Calculated properties

| Crystal | Symmetry | System | Method | Result |
|---|---|---|---|---|
| Ag1 Al1 | P6̄m2 | ε_biax = +1.6% in the (0001) plane | PET-MAD-S 1.6 (machine-learned potential) | lowest zone-centre optic mode frequency (negative when imaginary) 124.6 1/cm |
| Fe2 Mn2 N1 | Cmmm | uniaxially strained by -1.5% along [001] | DFT-PBEsol | average volume per atom 10.0 Å³ per atom |